Simulation summary

With HISS, we obtain for the (100) surface of BaFeSi3 [I4mm] (10.6 Å film) (remark: doubtful) a vacuum work function of 3.1 eV.
Calculations on the (10-10) surface of CuInY [P-62m, no. 189] (19.3 Å thick) with LDA yield a vacuum work function of 3.6 eV.
Calculations on a (001) film of La2Rh2Zn (about 12 Å thick (on the ordered crystal's own axes)) with PBEsol yield a vacuum work function of 3.6 eV.
Calculations on a (100) thin film of P3Tc2 (thickness of about 10 Å, with substitution of the outermost P by As) with optB86b-vdW yield a vacuum work function of 5.0 eV.
With HSE06, we obtain for the (10-10) surface of Ag2Pt3 [P-3m1, no. 164] (9.5 Å thick) (remark: doubtful) a vacuum work function of 4.7 eV.
Calculations on the (010) surface of Al2AsSb [R-3m, no. 166] (3.8 Å thick) with optB88-vdW yield a vacuum work function of 4.9 eV.
Calculations on a (001) thin film of Ba2LaO3 (approximately 12 Å thick, indexed in the ordered unit cell, with Ca on the outermost Ba sites) with PBEsol yield a vacuum work function of 2.7 eV.
Calculations on the (110) surface of NbNi [P4/mmm, no. 123] (3.8 Å thick) with optB88-vdW yield a vacuum work function of 4.3 eV.
With optPBE-vdW, we obtain for the (100) surface of TiCoGe2 [P4/nmm] (7.4 Å film) a vacuum work function of 4.5 eV.
With vdW-DF3-opt1, we obtain for the (100) surface of MoNb6Ru [I4/mmm, no. 139] (11.3 Å thick) a vacuum work function of 4.5 eV.
Calculations on the (11-20) surface of NiAs-type niobium(II) sulfide [P63/mmc, no. 194] (8.1 Å thick) with PBEsol yield a vacuum work function of 4.0 eV.
Calculations on a (110) thin film of HfSeTi2 (approximately 10 Å thick, indexed in the ordered unit cell, with Mo on the outermost Ti sites) with r²SCAN yield a vacuum work function of 3.5 eV.
Calculations on the (10-11) surface of Au3Bi3Sn [R-3, no. 148] (13.6 Å thick) with PBEsol yield a vacuum work function of 4.1 eV.
With HISS, we obtain for the (11-20) surface of RhCo [P-3m1] (7.8 Å film) (remark: doubtful) a vacuum work function of 4.3 eV.
Calculations on the (111) surface of EuPd3 [Pm-3m] (4.7 Å film) with HSE06 yield a vacuum work function of 3.6 eV.
With PBEsol, we obtain for substitutional arsenic on the sulfur site (As_S) (site 4 of 4) in a sheet of Mo4S4Se6W (dopant: As, 12.5%) (remark: doubtful) a vacuum work function of 5.6 eV.